1. Ni$_{16}$Zr$_{6}$Ge$_{7}$ in No. 225, (110) facet: RPBE (remark: on the Zr2Ni8Ge3 side of (110)) dissociative adsorption barrier of gas-phase CO$_{2}$ (RPBE) 0.00 eV